DFT results

HSE03 predicts that Ga₂S₂Te (I4₁md) has a calculated band-gap energy of 2.83 eV. HSE gives Cu2ZnSnS4 (P-42m) (-2.4% biaxial strain in the (001) plane) a calculated band-gap energy of 1.18 eV. DFT-LDA predicts that Ni₃Pd (I4/mmm) has a calculated band-gap energy of 0.00 eV. HLE17 predicts that Si₃GeSn₂ (I4̄m2) has a calculated band-gap energy of 0.48 eV.